{"formula": "Ti5AlPb2", "sg": "I4/mcm", "xc": "SevenNet-l3i5 (machine-learned potential)", "volume per atom [Å^3/atom]": 18.6}
{"formula": "ZrNbNO3", "sg": "P2_1", "case": "In(Zr), substitution level 1/4", "xc": "HSE06", "computed widest gap in the density of states around EF [eV]": 2.006, "computed energy of the lowest unoccupied state relative to the highest occupied state [eV]": 2.006, "net spin magnetisation per cell [μ_B]": 1, "maximum spin magnetic moment on a single atom [μ_B]": 0.680}
{"formula": "lanthanum ruthenium gallium boride LaRu2Ga2B", "sg": "P4/mmm", "case": "Li(Ga), substitution level 1/8", "xc": "PBEsol", "mean density of states in a window of roughly ±0.4 eV centred on EF [states/eV per atom]": 0.413}
{"formula": "Ta-Ir-Ni-Zn compound TaIrNiZn", "sg": "I-4m2", "case": "(100) facet, t_film = 7.8 Å", "xc": "r²SCAN", "E_surf [J/m^2]": 2.56}
{"formula": "iron cobalt sulfide FeCo2S4", "sg": "I4_1/amd", "case": "Fe(Co)^×, 28-atom supercell", "xc": "AM05", "mean density of states in a window of roughly ±0.4 eV centred on EF [states/eV per atom]": 0.805}
{"formula": "rubidium magnesium chromium fluoride RbMgCrF6", "sg": "P312", "case": "(11-20) facet, t_film = 5.2 Å", "xc": "HSE06", "E_surf [J/m^2]": 0.61}
{"formula": "Ti-Cu compound TiCu2", "sg": "P6_3/mmc", "case": "(10-10) facet, t_film = 12.5 Å", "xc": "PBEsol", "E_surf [J/m^2]": 1.92}
{"formula": "TeSe3O8", "sg": "Pm", "xc": "r2SCAN+D3(BJ)", "volume per atom [Å^3/atom]": 14.2}